When the reaction SiH2CH3* + H* → SiH2* + CH4(g) (elimination from an adsorbed fragment; the group's CH3 leaves with the other site's H) at the two atoms of one dimer (Si-SiH2CH3 and Si-H) on otherwise H-passivated Si(001)-2×1 surface (slab model with a 2.36 nm² lateral cell) is calculated with HSE06-D3(BJ)//r2SCAN+rVV10 (remark: not checked against measurements; may be too high, as the path was followed without spin; the path's product lies well above the lowest), the E_a,rev (from adsorbed products) is 0.65 eV.
When the reaction O-H* + SiH3(NiPr2) → O-SiH3* + HNiPr2 (first ligand exchange) on Ge(100)-(2×1) with one OH and one H per dimer, all OH on the same side of the dimer row (slab model with a 1.28 nm² lateral cell) is calculated with ωB97M-V//r2SCAN+rVV10 with a CCSD(T) cluster correction (remark: r2SCAN+rVV10 missed its lab check on barriers; a higher saddle may lie on the way; the by-product is still bonded), the E_a,rev (from adsorbed products) is 0.40 eV.
When near-interface trivalent silicon (two Si back bonds, one O back bond), HfO2/SiO2 bilayer on Si(001) (0.6 Å into the Si from interface 1, the upper (001) face of Si against SiO2, total charge 0, reaction: Si• + HF → Si-F + H) is calculated with LC-ωPBE (remark: one path at one site in one model; the released atom ends up bonded, not free; not checked against measurements), the reverse energy barrier is 1.96 eV.
When the reaction O-H* + HfCp(NMe2)3 → O-Hf(C5H5)(NMe2)2* + HNMe2 (first ligand exchange) on m-HfO2(-111) surface with mixed hydroxylation, 2.3 bridging and 2.3 terminal OH per nm² (slab model with a 1.31 nm² lateral cell) is calculated with rev-vdW-DF2//r2SCAN+rVV10 (remark: r2SCAN+rVV10 missed its lab check on barriers; a barrierless path may exist; a higher saddle may lie on the way; a lower path may exist; other bonds change too), the E_a,rev (from adsorbed products) is 1.09 eV.